bimolecular oxidative-addition reaction between RhCl(CO)2(g) and Cl2(g) producing RhCl3(CO)2(g); ωB97X-D3(BJ); ΔS of reaction at 1 bar and 298 K: -151.6 J/(mol K); ΔZPVE from reactants to products: 4.5 kJ mol⁻¹